Calculated properties

An ordered monolayer of the amine C12H27N (R-NH2 → RNH2*, R = dodecyl) on unpassivated (110) face of rutile-structured SnO2 (molecular coverage 2.33 nm⁻², 1 per periodic cell) was studied in optB88-vdW on rev-vdW-DF2 geometries (remark: this kind of calculation missed its lab check; sensitive to the slab's thickness; such changes were mostly too negative), where its coating-induced work function change Δφ from the vacuum level shift under flat-band conditions equals -2.22 eV. Within r2SCAN+rVV10 on rev-vdW-DF2 geometries, an ordered monolayer of the phosphonic acid C11H26NO3P (R-PO(OH)2 → RPO3H* + ½ H2, R = 11-aminoundecyl) on bare Ir(111) surface (molecular coverage 4.49 nm⁻², 2 per periodic cell) (remark: this kind of calculation missed its lab check; such changes were mostly too negative) is found to have a work function difference (coated minus uncoated) of -2.54 eV. Within optB88-vdW on rev-vdW-DF2 geometries, an ordered monolayer of the carboxylic acid C3H6O2 (R-COOH → RCOO* + ½ H2, R = ethyl) on bare Pt(111) surface (molecular coverage 4.28 nm⁻², 2 per periodic cell) (remark: this kind of calculation missed its lab check; such changes were mostly too negative; noisy by about 0.05 eV) is found to have a work function difference (coated minus uncoated) of -1.96 eV. An ordered monolayer of the carboxylic acid C12H25NO2 (R-COOH → RCOO* + ½ H2, R = 11-aminoundecyl) on bare Rh(111) surface (molecular coverage 4.6 nm⁻², 2 per periodic cell) was studied in optB88-vdW on rev-vdW-DF2 geometries (remark: this kind of calculation missed its lab check; such changes were mostly too negative; noisy by about 0.05 eV), where its work function difference (coated minus uncoated) equals -2.26 eV. An ordered monolayer of the thiol C11H25NS (R-SH → RS* + H*, R = 11-aminoundecyl, H* on a surface anion) on clean AlN(10-10) surface (molecular coverage 3.24 nm⁻², 1 per periodic cell) was studied in r2SCAN+rVV10 on rev-vdW-DF2 geometries (remark: this kind of calculation missed its lab check; such changes were mostly too negative), where its coating-induced work function change Δφ from the vacuum level shift under flat-band conditions equals -1.81 eV. An ordered monolayer of the alkyne C14H26 (R-C≡CH → RCC* + ½ H2, R = dodecyl) on bare Ag(111) surface (molecular coverage 4.63 nm⁻², 1 per periodic cell) was studied in rev-vdW-DF2 (remark: this kind of calculation missed its lab check; such changes were mostly too negative), where its work function difference (coated minus uncoated) equals -1.59 eV. Within BEEF-vdW on rev-vdW-DF2 geometries, an ordered monolayer of the carboxylic acid C13H26O2 (R-COOH → RCOO* + ½ H2, R = dodecyl) on bare WC(0001), ending in W (4.55 molecules per nm², 1 per cell) (remark: this kind of calculation missed its lab check; such changes were mostly too negative; a carboxylate has bent over, and binds through its carbon too) is found to have a work function difference (coated minus uncoated) of -0.48 eV. Within BEEF-vdW on rev-vdW-DF2 geometries, an ordered monolayer of the phosphonic acid C11H23O3P (R-PO(OH)2 → RPO3H* + ½ H2, R = undec-10-enyl) on bare W(110) surface (molecular coverage 4.72 nm⁻², 1 per periodic cell) (remark: this kind of calculation missed its lab check; such changes were mostly too negative) is found to have a work function difference (coated minus uncoated) of -2.64 eV. Within r2SCAN+rVV10 on rev-vdW-DF2 geometries, an ordered monolayer of the phosphonic acid C6H2F5O3P (R-PO(OH)2 → RPO3H* + ½ H2, R = pentafluorophenyl) on clean TiN(100) surface (molecular coverage 2.8 nm⁻², 1 per periodic cell) (remark: this kind of calculation missed its lab check; such changes were mostly too negative) is found to have a work function difference (coated minus uncoated) of 1.04 eV. An ordered monolayer of the sulfonic acid C12H26O3S (R-SO3H → RSO3* + H*, R = dodecyl, H* on a surface anion) on clean RuO2(110) surface (molecular coverage 2.55 nm⁻², 1 per periodic cell) was studied in r2SCAN+rVV10 on rev-vdW-DF2 geometries (remark: this kind of calculation missed its lab check; r2SCAN+rVV10's magnetism here may be an artefact; such changes were mostly too negative; without spin, though the layer may be magnetic), where its work function difference (coated minus uncoated) equals -1.00 eV. Within optB88-vdW on rev-vdW-DF2 geometries, an ordered monolayer of the phosphonic acid C11H25O3P (R-PO(OH)2 → RPO3H* + H*, R = undecyl, H* on a surface anion) on bare GaN(10-10) (2.43 molecules per nm², 2 per cell) (remark: this kind of calculation missed its lab check; such changes were mostly too negative; protons moved, so the layer isn't quite the equation's product) is found to have a coating-induced work function change Δφ from the vacuum level shift under flat-band conditions of 0.54 eV. An ordered monolayer of the alkene C9H10 (Si-H* + R-CH=CH2 → Si-CH2CH2R*, R = benzyl) on Si(111), with one H on each top Si atom (3.91 molecules per nm², 2 per cell) was studied in r2SCAN+rVV10 on rev-vdW-DF2 geometries (remark: this kind of calculation missed its lab check; such changes were mostly too negative), where its coating-induced work function change Δφ from the vacuum level shift under flat-band conditions equals -0.64 eV. Within optB88-vdW on rev-vdW-DF2 geometries, an ordered monolayer of the thiol C11H22S (R-SH → RS* + ½ H2, R = undec-10-enyl) on bare Ni(111) surface (molecular coverage 3.85 nm⁻², 1 per periodic cell) (remark: this kind of calculation missed its lab check; such changes were mostly too negative; noisy by about 0.05 eV) is found to have a work function difference (coated minus uncoated) of -1.07 eV. An ordered monolayer of the aminosilane C15H35NOSi (O-H* + R-SiMe2(NMe2) → O-SiMe2R* + HNMe2, R = 11-hydroxyundecyl) on hydroxylated α-Al2O3(0001), with 15.3 bridging OH per nm² (2.56 molecules per nm², 2 per cell) was studied in BEEF-vdW on rev-vdW-DF2 geometries (remark: this kind of calculation missed its lab check; such changes were mostly too negative), where its coating-induced work function change Δφ from the vacuum level shift under flat-band conditions equals -0.35 eV. Within BEEF-vdW on rev-vdW-DF2 geometries, an ordered monolayer of the sulfonic acid C8H18O3S (R-SO3H → RSO3* + H*, R = octyl, H* on a surface anion) on bare tetragonal SrTiO3(001), SrO-ended (molecular coverage 4.95 nm⁻², 3 per periodic cell) (remark: this kind of calculation missed its lab check; such changes were mostly too negative) is found to have a coating-induced work function change Δφ from the vacuum level shift under flat-band conditions of 2.12 eV. An ordered monolayer of the carboxylic acid C7H6O2 (R-COOH → RCOO* + H*, R = phenyl, H* on a surface anion) on bare wurtzite ZnO(10-10) (3.98 molecules per nm², 2 per cell) was studied in r2SCAN+rVV10 on rev-vdW-DF2 geometries (remark: this kind of calculation missed its lab check; such changes were mostly too negative), where its coating-induced work function change Δφ from the vacuum level shift under flat-band conditions equals -0.71 eV. Within BEEF-vdW on rev-vdW-DF2 geometries, an ordered monolayer of the carboxylic acid C19H38O2 (R-COOH → RCOO* + ½ H2, R = octadecyl) on bare Ru(0001) (3.97 molecules per nm², 1 per cell) (remark: this kind of calculation missed its lab check; such changes were mostly too negative) is found to have a work function difference (coated minus uncoated) of -1.53 eV. Within rev-vdW-DF2, an ordered monolayer of the amine C6H7N (R-NH2 → RNH2*, R = phenyl) on unpassivated (0001) face of hexagonal La2O3 (molecular coverage 4.99 nm⁻², 2 per periodic cell) (remark: this kind of calculation missed its lab check; such changes were mostly too negative) is found to have a coating-induced work function change Δφ from the vacuum level shift under flat-band conditions of -0.39 eV. An ordered monolayer of the aminosilane C15H35NSi (O-H* + R-SiMe2(NMe2) → O-SiMe2R* + HNMe2, R = undecyl) on 4H-SiC(0001) surface with 1 ML OH (one per outermost Si atom) (molecular coverage 2.44 nm⁻², 1 per periodic cell) was studied in BEEF-vdW on rev-vdW-DF2 geometries (remark: this kind of calculation missed its lab check; on the hexagonally stacked one of this polytype's two terraces; such changes were mostly too negative; the uncoated slab has two close forms, which differ in work function), where its coating-induced work function change Δφ from the vacuum level shift under flat-band conditions equals -0.21 eV. An ordered monolayer of the sulfonic acid C8H18O3S (R-SO3H → RSO3* + H*, R = octyl, H* on a surface anion) on unpassivated (110) face of rutile-structured TiO2 (molecular coverage 3.49 nm⁻², 2 per periodic cell) was studied in BEEF-vdW on rev-vdW-DF2 geometries (remark: this kind of calculation missed its lab check; sensitive to the slab's thickness; such changes were mostly too negative), where its coating-induced work function change Δφ from the vacuum level shift under flat-band conditions equals -0.48 eV. Within rev-vdW-DF2, an ordered monolayer of the sulfonic acid C6H6O3S (R-SO3H → RSO3* + H*, R = phenyl, H* on a surface anion) on unpassivated (110) face of rutile-structured GeO2 (molecular coverage 4.2 nm⁻², 3 per periodic cell) (remark: this kind of calculation missed its lab check; sensitive to the slab's thickness; such changes were mostly too negative; not every molecule is bonded to the surface; protons moved, so the layer isn't quite the equation's product) is found to have a coating-induced work function change Δφ from the vacuum level shift under flat-band conditions of -2.60 eV. An ordered monolayer of the alcohol C18H38O (R-OH → RO* + H*, R = octadecyl, H* on a surface anion) on uncovered β-Ga2O3 (010) surface (molecular coverage 4.37 nm⁻², 3 per periodic cell) was studied in optB88-vdW on rev-vdW-DF2 geometries (remark: this kind of calculation missed its lab check; such changes were mostly too negative), where its coating-induced work function change Δφ from the vacuum level shift under flat-band conditions equals -1.81 eV. An ordered monolayer of the thiol C8H18S (R-SH → RS* + ½ H2, R = octyl) on clean (001) surface of tetragonal, β-Mo2N-structured W2N (molecular coverage 5.46 nm⁻², 1 per periodic cell) was studied in r2SCAN+rVV10 on rev-vdW-DF2 geometries (remark: this kind of calculation missed its lab check; such changes were mostly too negative), where its work function difference (coated minus uncoated) equals -0.77 eV. Within optB88-vdW on rev-vdW-DF2 geometries, an ordered monolayer of the carboxylic acid C13H23F3O2 (R-COOH → RCOO* + ½ H2, R = 12,12,12-trifluorododecyl) on bare Ta(110) surface (molecular coverage 3.26 nm⁻², 1 per periodic cell) (remark: this kind of calculation missed its lab check; such changes were mostly too negative; noisy by about 0.05 eV; a carboxylate has bent over, and binds through its carbon too) is found to have a work function difference (coated minus uncoated) of -0.63 eV. Within r2SCAN+rVV10 on rev-vdW-DF2 geometries, an ordered monolayer of the phosphonic acid C10H6F17O3P (R-PO(OH)2 → RPO3* + H2, R = 1H,1H,2H,2H-perfluorodecyl) on bare Au(111) (2.29 molecules per nm², 1 per cell) (remark: this kind of calculation missed its lab check; such changes were mostly too negative; without the herringbone reconstruction) is found to have a work function difference (coated minus uncoated) of 1.79 eV. An ordered monolayer of the carboxylic acid C9H18O2 (R-COOH → RCOO* + ½ H2, R = octyl) on bare Cu(110) surface (molecular coverage 3.72 nm⁻², 1 per periodic cell) was studied in rev-vdW-DF2 (remark: this kind of calculation missed its lab check; such changes were mostly too negative; a thicker slab binds a little more weakly), where its work function difference (coated minus uncoated) equals -0.31 eV. An ordered monolayer of the thiol C11H22S (R-SH → RS* + ½ H2, R = undec-10-enyl) on bare Al(111) surface (molecular coverage 4.84 nm⁻², 1 per periodic cell) was studied in r2SCAN+rVV10 on rev-vdW-DF2 geometries (remark: this kind of calculation missed its lab check; such changes were mostly too negative; a thicker slab binds a little more weakly), where its work function difference (coated minus uncoated) equals -0.72 eV. An ordered monolayer of the carboxylic acid C11H5F17O2 (R-COOH → RCOO* + ½ H2, R = 1H,1H,2H,2H-perfluorodecyl) on bare Pd(111) surface (molecular coverage 3.81 nm⁻², 1 per periodic cell) was studied in BEEF-vdW on rev-vdW-DF2 geometries (remark: this kind of calculation missed its lab check; r2SCAN+rVV10's magnetism here may be an artefact; such changes were mostly too negative), where its work function difference (coated minus uncoated) equals 1.06 eV. An ordered monolayer of the carboxylic acid C8H8O2 (R-COOH → RCOO* + ½ H2, R = benzyl) on clean RuAl(110) surface (molecular coverage 3.19 nm⁻², 2 per periodic cell) was studied in r2SCAN+rVV10 on rev-vdW-DF2 geometries (remark: this kind of calculation missed its lab check; r2SCAN+rVV10's magnetism here may be an artefact; such changes were mostly too negative; a ring has leant over, and binds through its carbons), where its work function difference (coated minus uncoated) equals -1.28 eV. An ordered monolayer of the thiol C18H38S (R-SH → RS* + ½ H2, R = octadecyl) on bare CoSi2(111), ending in a Si-Co-Si trilayer (molecular coverage 5.47 nm⁻², 2 per periodic cell) was studied in r2SCAN+rVV10 on rev-vdW-DF2 geometries (remark: this kind of calculation missed its lab check; such changes were mostly too negative), where its work function difference (coated minus uncoated) equals -2.21 eV. Within optB88-vdW on rev-vdW-DF2 geometries, an ordered monolayer of the carboxylic acid C7H6O2 (R-COOH → RCOO* + H*, R = phenyl, H* on a surface anion) on clean MgO(100) surface (molecular coverage 4.55 nm⁻², 2 per periodic cell) (remark: this kind of calculation missed its lab check; such changes were mostly too negative) is found to have a coating-induced work function change Δφ from the vacuum level shift under flat-band conditions of 0.39 eV.